a free-standing (110) film of 6 cation layers cut from rutile (P42/mnm) TiO2, 2×1 cell, bare, doped with 1 Ge for Ti per 38 Å² cell, dopants in the middle layers / r2SCAN+rVV10 (remark: not checked against measurements; the k-mesh can miss a band edge) / mean IE of the two faces 7.61 eV / χ (mean of both faces) 5.33 eV / calculated band gap Eg (counting any surface states) 2.28 eV
free-standing (011) slab of nonpolar orthorhombic (Pbcn) HfO₂ with 3 cation layers, indexed on a 4.9 × 5.7 × 5.2 Å cell, bare / r2SCAN+rVV10 (remark: the same calculation in HSE06 missed its lab check; it may have no barrier to the lower form; only metastable; the k-mesh can miss a band edge) / ionisation potential from the bulk valence band maximum at the higher-vacuum-level face 7.15 eV / ionisation energy from the bulk band edge (face with the lower vacuum level) 7.01 eV
unsupported 6-cation-layer slab model of the rutile (P42/mnm) TiO₂ (110) surface, 2×1 cell, bare, doped with 1 Zr for Ti per 38 Å² cell, dopants in the second cation layer / r2SCAN+rVV10 (remark: not checked against measurements; the k-mesh can miss a band edge) / ionisation energy I for the face near the dopant sites 7.85 eV / IP (far surface) 7.63 eV / χ (dopant-side surface) 5.48 eV / electron affinity of the far surface 5.26 eV / calculated band gap Eg (counting any surface states) 2.36 eV
a free-standing (100) film of 8 cation layers cut from tetragonal (P42/nmc) Hf0.5Zr0.5O2, indexed on a 3.6 × 3.6 × 5.2 Å cell, Hf and Zr in alternate planes, 1×2 cell, bare / r2SCAN+rVV10 (remark: not checked against measurements; it may have no barrier to the lower form; only metastable; the k-mesh can miss a band edge) / IP (surface with the higher vacuum level) 6.11 eV / IP (surface with the lower vacuum level) 5.73 eV / EEA on the high-vacuum-level side of the film 2.60 eV / electron affinity (EA) on the lower-vacuum-level side 2.23 eV / calculated band gap Eg (counting any surface states) 3.50 eV
isolated ZnO(0001) slab of 6 cation planes built from the P6_3mc wurtzite phase, 2×2 cell, with 2 × (OH⁻ added on the positive face and H⁺ added on the negative face) per 36 Å² cell / one-shot HSE06 on r2SCAN+rVV10 orbitals and geometries (remark: not checked against measurements; sensitive to the arrangement of H; the k-mesh can miss a band edge) / ionisation energy of the positively polarised face 5.31 eV / ionization potential of the negatively polarized surface 5.84 eV / electron affinity E_vac − EC on the side with positive bound polarization charge 2.62 eV / EA of the negatively polarized surface 3.15 eV / calculated band gap Eg (counting any surface states) 2.69 eV
free-standing (111) slab of polar orthorhombic (Pca21) ZrO₂ with 6 cation layers, polar axis c, with 1 × (OH⁻ added on the positive face and H⁺ added on the negative face), doped with 2 La for Zr and 1 O vacancy per 46 Å² cell, dopants in the outermost cation layer at the polarization's positive face / one-shot HSE06 on r2SCAN+rVV10 orbitals and geometries (remark: not checked against measurements; sensitive to the arrangement of H; the k-mesh can miss a band edge) / ionisation energy of the positively polarised face 6.28 eV / ionization potential of the negatively polarized surface 7.05 eV / electron affinity E_vac − EC on the side with positive bound polarization charge 0.79 eV / EA of the negatively polarized surface 1.56 eV / calculated band gap Eg (counting any surface states) 5.49 eV
a free-standing (010) film of 6 cation layers cut from polar orthorhombic (Pca21) Hf0.5Zr0.5O2, polar axis c, Hf and Zr in alternate planes, 2×1 cell, bare, doped with 1 Sr for Hf and 1 O vacancy per 53 Å² cell, dopants in the second cation layer / r2SCAN+rVV10 (remark: not checked against measurements; the k-mesh can miss a band edge) / ionisation energy I for the face near the dopant sites 7.35 eV / IP (far surface) 8.11 eV / χ (dopant-side surface) 3.16 eV / electron affinity of the far surface 3.92 eV / calculated band gap Eg (counting any surface states) 4.19 eV
a free-standing (001) film of 6 cation layers cut from polar orthorhombic (Pca21) ZrO2, polar axis c, 1×2 cell, with 2 × (OH⁻ added on the positive face and H⁺ added on the negative face), doped with 1 Nb for Zr and 1 N for O per 53 Å² cell, dopants in the outermost cation layer at the polarization's positive face / r2SCAN+rVV10 (remark: not checked against measurements; includes a lasting rearrangement of the host; sensitive to the arrangement of H; the k-mesh can miss a band edge) / ionisation energy of the positively polarised face 6.63 eV / ionization potential of the negatively polarized surface 5.89 eV / electron affinity E_vac − EC on the side with positive bound polarization charge 3.08 eV / EA of the negatively polarized surface 2.33 eV / calculated band gap Eg (counting any surface states) 3.56 eV
unsupported monoclinic θ-Al₂O₃(001) film (C2/m, 6 cation layers), indexed on a 11.8 × 2.9 × 5.6 Å cell, bare / one-shot HSE06 on r2SCAN+rVV10 orbitals and geometries (remark: this method missed its lab check; the k-mesh can miss a band edge) / average bulk-referenced IP of the two surfaces 10.97 eV
a free-standing (100) film of 7 cation layers cut from rock salt (Fm-3m) MgO, 3×3 cell, bare, doped with 1 Be for Mg per 79 Å² cell, dopants in the outermost cation layer / one-shot HSE06 on r2SCAN+rVV10 orbitals and geometries (remark: not checked against measurements; the k-mesh can miss a band edge) / ionisation energy I for the face near the dopant sites 6.03 eV / IP (far surface) 5.76 eV / χ (dopant-side surface) 1.41 eV / electron affinity of the far surface 1.14 eV / calculated band gap Eg (counting any surface states) 4.62 eV
(100)-oriented freestanding β-Ga₂O₃ (C2/m) film 6 cation layers thick, indexed on a 12.2 × 3.0 × 5.8 Å cell, 2×1 cell, with 5 H2O taken up on each face per 35 Å² cell / one-shot HSE06 on r2SCAN+rVV10 orbitals and geometries (remark: not checked against measurements; some molecules are loosely bound and turn easily; sensitive to the arrangement of H; the k-mesh can miss a band edge) / IP (surface with the higher vacuum level) 6.61 eV / IP (surface with the lower vacuum level) 6.55 eV / EEA on the high-vacuum-level side of the film 2.30 eV / electron affinity (EA) on the lower-vacuum-level side 2.24 eV / calculated band gap Eg (counting any surface states) 4.31 eV
free-standing rock-salt (Fm-3m) AlN(100) slab with 8 cation layers, 2×2 cell, with 3 H2O taken up on each face per 32 Å² cell / one-shot HSE06 on r2SCAN+rVV10 orbitals and geometries (remark: this method missed its lab check; it may have no barrier to the lower form; sensitive to the arrangement of H; only metastable; the k-mesh can miss a band edge) / average bulk-referenced IP of the two surfaces 5.67 eV
slab model of the monoclinic Hf₀.₅Zr₀.₅O₂ (111) surface (P21/c, free-standing, 6 cation layers), Hf and Zr in alternate planes, bare, doped with 1 Ge for Hf per 49 Å² cell, dopants in the middle layers / r2SCAN+rVV10 (remark: not checked against measurements; the k-mesh can miss a band edge) / IP (surface with the higher vacuum level) 7.17 eV / IP (surface with the lower vacuum level) 6.95 eV / EEA on the high-vacuum-level side of the film 3.21 eV / electron affinity (EA) on the lower-vacuum-level side 2.99 eV / calculated band gap Eg (counting any surface states) 3.96 eV
free-standing (100) slab of polar orthorhombic (Pca21) Hf₀.₅Zr₀.₅O₂ with 6 cation layers, polar axis c, Hf and Zr in alternate planes, 1×2 cell, bare, doped with 2 Lu for Hf and 1 O vacancy per 51 Å² cell, dopants in the outermost cation layer at the face with the lower vacuum level before doping / r2SCAN+rVV10 (remark: not checked against measurements; the doped film is only metastable; the k-mesh can miss a band edge; 4f levels left out) / IP at the higher-vacuum-level face (pre-doping) 7.58 eV / ionization potential, face with the lower vacuum level before doping 6.72 eV / electron affinity at the face with the higher vacuum level before doping 3.94 eV / EA on the side with the lower vacuum level before dopant incorporation 3.07 eV / calculated band gap Eg (counting any surface states) 3.65 eV
free-standing (100) slab of polar orthorhombic (Pca21) HfO₂ with 6 cation layers, polar axis c, 1×2 cell, bare, doped with 1 Ba for Hf and 1 O vacancy per 51 Å² cell, dopants in the outermost cation layer / one-shot HSE06 on r2SCAN+rVV10 orbitals and geometries (remark: not checked against measurements; the doped film is only metastable; the k-mesh can miss a band edge) / ionisation energy I for the face near the dopant sites 6.49 eV / IP (far surface) 8.44 eV / χ (dopant-side surface) 1.83 eV / electron affinity of the far surface 3.78 eV / calculated band gap Eg (counting any surface states) 4.66 eV
slab model of the monoclinic Hf₀.₅Zr₀.₅O₂ (111) surface (P21/c, free-standing, 6 cation layers), Hf and Zr in alternate planes, bare, doped with 2 Y for Hf and 1 O vacancy per 49 Å² cell, dopants in the middle layers / one-shot HSE06 on r2SCAN+rVV10 orbitals and geometries (remark: not checked against measurements; the k-mesh can miss a band edge) / IP (surface with the higher vacuum level) 7.87 eV / IP (surface with the lower vacuum level) 7.63 eV / EEA on the high-vacuum-level side of the film 2.68 eV / electron affinity (EA) on the lower-vacuum-level side 2.44 eV / calculated band gap Eg (counting any surface states) 5.19 eV
unsupported 6-cation-layer slab model of the rutile (P42/mnm) GeO₂ (110) surface, 2×1 cell, bare, doped with 1 Si for Ge per 36 Å² cell, dopants in the outermost cation layer / r2SCAN+rVV10 (remark: not checked against measurements; the k-mesh can miss a band edge) / ionisation energy I for the face near the dopant sites 8.16 eV / IP (far surface) 8.04 eV / χ (dopant-side surface) 6.14 eV / electron affinity of the far surface 6.01 eV / calculated band gap Eg (counting any surface states) 2.03 eV
a free-standing (01-11) film of 6 cation layers cut from hexagonal (P-3m1) La2O3, indexed on a 3.9 × 3.9 × 6.1 Å cell, 2×1 cell, with 1 × (3 O replaced by 2 N) on each face per 55 Å² cell / one-shot HSE06 on r2SCAN+rVV10 orbitals and geometries (remark: this method missed its lab check; the k-mesh can miss a band edge) / average bulk-referenced IP of the two surfaces 5.19 eV
unsupported 6-cation-layer slab model of the rutile (P42/mnm) TiO₂ (110) surface, 2×1 cell, bare, doped with 1 Ca for Ti and 1 O vacancy per 38 Å² cell, dopants in the middle layers / r2SCAN+rVV10 (remark: not checked against measurements; the k-mesh can miss a band edge) / IP (surface with the higher vacuum level) 7.77 eV / IP (surface with the lower vacuum level) 7.39 eV / EEA on the high-vacuum-level side of the film 5.58 eV / electron affinity (EA) on the lower-vacuum-level side 5.20 eV / calculated band gap Eg (counting any surface states) 2.19 eV
free-standing (111) slab of polar orthorhombic (Pca21) ZrO₂ with 6 cation layers, polar axis c, with 1 × (OH⁻ added on the positive face and H⁺ added on the negative face), doped with 1 Ge for Zr per 46 Å² cell, dopants in the outermost cation layer at the polarization's negative face / r2SCAN+rVV10 (remark: not checked against measurements; includes a lasting rearrangement of the host; sensitive to the arrangement of H; the k-mesh can miss a band edge) / ionisation energy of the positively polarised face 6.52 eV / ionization potential of the negatively polarized surface 6.29 eV / electron affinity E_vac − EC on the side with positive bound polarization charge 2.64 eV / EA of the negatively polarized surface 2.41 eV / calculated band gap Eg (counting any surface states) 3.88 eV
slab model of the monoclinic HfO₂ (1̄11) surface (P21/c, free-standing, 6 cation layers), with 2 H2O taken up on each face, doped with 1 Ti for Hf per 44 Å² cell, dopants in the second cation layer / one-shot HSE06 on r2SCAN+rVV10 orbitals and geometries (remark: not checked against measurements; sensitive to the arrangement of H; the k-mesh can miss a band edge) / ionisation energy I for the face near the dopant sites 7.37 eV / IP (far surface) 7.16 eV / χ (dopant-side surface) 2.28 eV / electron affinity of the far surface 2.07 eV / calculated band gap Eg (counting any surface states) 5.09 eV
(001) slab in vacuum with 6 cation layers cleaved from bulk α-PbO₂-type GeO₂ (space group Pbcn), indexed on a 4.3 × 5.3 × 4.8 Å cell, 2×1 cell, with 5 H2O taken up on each face per 46 Å² cell / one-shot HSE06 on r2SCAN+rVV10 orbitals and geometries (remark: not checked against measurements; some molecules are loosely bound and turn easily; sensitive to the arrangement of H; the k-mesh can miss a band edge) / mean IE of the two faces 8.19 eV / χ (mean of both faces) 3.83 eV / calculated band gap Eg (counting any surface states) 4.36 eV
slab model of the monoclinic ZrO₂ (1̄11) surface (P21/c, free-standing, 6 cation layers), bare, doped with 2 Dy for Zr and 1 O vacancy per 44 Å² cell, dopants in the outermost cation layer / one-shot HSE06 on r2SCAN+rVV10 orbitals and geometries (remark: not checked against measurements; the k-mesh can miss a band edge; 4f levels left out) / ionisation energy I for the face near the dopant sites 6.62 eV / IP (far surface) 7.60 eV / χ (dopant-side surface) 1.53 eV / electron affinity of the far surface 2.51 eV / calculated band gap Eg (counting any surface states) 5.08 eV
free-standing (100) slab of polar orthorhombic (Pca21) ZrO₂ with 6 cation layers, polar axis c, 1×2 cell, bare, doped with 1 Ta for Zr and 1 N for O per 51 Å² cell, dopants in the outermost cation layer / one-shot HSE06 on r2SCAN+rVV10 orbitals and geometries (remark: not checked against measurements; the k-mesh can miss a band edge) / ionisation energy I for the face near the dopant sites 7.84 eV / IP (far surface) 8.11 eV / χ (dopant-side surface) 3.06 eV / electron affinity of the far surface 3.34 eV / calculated band gap Eg (counting any surface states) 4.77 eV